Calculated properties

At the r2SCAN ΔSCF level, an In atom (neighbours O at 2.12, 2.14, 2.15, 2.21, 2.22 and 2.35 Å; nearest metal Ga at 2.90 Å) in a-In–Ga–Zn–O with cation ratio In:Ga:Zn = 3:1:1 (pristine structure from quench run 1) (remark: not checked against measurements; a learned potential made the glass) shows an In 3d BE shift vs. mean In BE of the defect-free film of 0.14 eV.

According to rev-vdW-DF2, Al(CH3)2Cl adsorbed on Al-terminated θ-CuAl2(001) precovered with 21.9 Cu per nm² (1.46 nm² cell) (remark: this method missed its lab check on clean surfaces; the surface itself rearranges; the layer rearranges into a lower form than its reference; an adsorbed state may be short-lived; it may split as it lands; the layer has a lower arrangement that the search missed; the layer is metastable) has an adsorbate binding energy (negative = attractive) of -1.72 eV and a coverage-induced change in adsorption energy from the clean surface (positive if weaker) of -0.39 eV.